Q: What does rev-vdW-DF2//r²SCAN+rVV10 give for the reaction H(g) → H(surface) on initially bare Al(111), after adsorbing 14.5 H per nm² (0.83 nm² cell) (remark: r2SCAN+rVV10 missed its lab check; a rebuilt layer, which a real surface needn't reach)?
A: The mean reaction energy (from zero up to this coverage) is -2.36 eV.